DFT results

palmierite-type Ba3P2O8 (0001); G0W0 from r²SCAN, with the vacuum from r²SCAN; ionisation energy of the most stable surface (G₀W₀): 6.17 eV; electron affinity χ of the lowest-energy surface from G_0W_0: -2.11 eV
HgCd3Se4 (P-43m), (100) surface; band alignment in G0W0 (on r²SCAN's bands); ionisation energy of the most stable surface (G₀W₀): 6.36 eV; G0W0 electron affinity: 5.23 eV
MgB12C2 (Imma), (101) surface; band alignment in G0W0 (on r²SCAN's bands) (remark: about 0.6 eV less on a face of like energy); ionisation energy of the most stable surface (G₀W₀): 6.77 eV; electron affinity χ of the lowest-energy surface from G_0W_0: 3.60 eV
orthorhombic ordered Ga0.2Al0.8Sb (010) (Imm2, #44); band alignment in G0W0 (on r²SCAN's bands); ionisation energy of the most stable surface (G₀W₀): 5.61 eV; G0W0 electron affinity: 3.83 eV
triclinic NbSrO4 (110) (P-1, #2); band alignment in G0W0 (on r²SCAN's bands); ionisation energy of the most stable surface (G₀W₀): 7.23 eV; electron affinity χ of the lowest-energy surface from G_0W_0: 1.93 eV
CaAl2Sb2O7 (R32), (10-11) surface; band alignment in G0W0 (on r²SCAN's bands) (remark: edges about 0.8 eV deeper on a face of like energy); ionisation energy of the most stable surface (G₀W₀): 7.17 eV; electron affinity χ of the lowest-energy surface from G_0W_0: 1.73 eV
rhombohedral ScGaB2O6 (10-14) (R-3, #148); band alignment in G0W0 (on r²SCAN's bands); ionisation energy of the most stable surface (G₀W₀): 9.49 eV; G0W0 electron affinity: 1.61 eV
orthorhombic InS (101) (Pnnm, #58); band alignment in G0W0 (on r²SCAN's bands); ionisation energy of the most stable surface (G₀W₀): 6.03 eV; G0W0 electron affinity: 4.08 eV
palmierite-type Ba3Nb2O8 (R-3m), (10-11) surface; band alignment in G0W0 (on r²SCAN's bands) (remark: edges about 1.4 eV deeper on a face of like energy); ionisation energy of the most stable surface (G₀W₀): 6.27 eV; electron affinity χ of the lowest-energy surface from G_0W_0: -0.49 eV
KZn(HPO4)(H2PO4)·H2O (P-1), (001) surface; band alignment in G0W0 (on r²SCAN's bands) (remark: about 2.2 eV less on a face of like energy); ionisation energy of the most stable surface (G₀W₀): 9.80 eV; electron affinity χ of the lowest-energy surface from G_0W_0: 1.54 eV
monoclinic Sc2Sr2O5 (100) (C2/m, #12); band alignment in G0W0 (on r²SCAN's bands) (remark: about 1.4 eV less on a face of like energy); ionisation energy of the most stable surface (G₀W₀): 6.19 eV; G0W0 electron affinity: 0.29 eV
rhombohedral Sn2K2O3 (0001); band alignment in G0W0 (on r²SCAN's bands) (remark: the crystal distorts in a learned potential); ionisation energy of the most stable surface (G₀W₀): 3.59 eV; G0W0 electron affinity: 1.07 eV